DFT results

crystal, system, functional, remark, "common logarithm of the fraction of sites occupied by the intact molecule at equilibrium at 250 °C, disregarding reactions"
pristine W(110), "bis(ethylcyclopentadienyl)ruthenium adsorbed on a full inhibitor layer of butanethiol (bound by BuSH → C4H9* + S* + ½ H2; 2.7 per nm²), less one molecule per cell,, 1.48 nm² supercell, gas pressure 10 Pa", transition-state theory on optB88-vdW//r2SCAN+rVV10, not checked against measurements; with estimated vibrations, 0.0
a-HfO₂ (6.7 OH/nm²), "bis(2,4-dimethylpentadienyl)ruthenium adsorbed, 1.19 nm² supercell, gas pressure 10 Pa", transition-state theory on r2SCAN+rVV10, not checked against measurements; one patch of a glass that a learned potential made, -0.7